Simulation summary

We ran optB86b-vdW on K13Cu15Te14 in P3 and found that its calculated band gap E_g is 0.40 eV.

When Sr3MgGeP4 in P2_12_12_1 is calculated with DFT-r2SCAN, the calculated band gap E_g is 1.41 eV.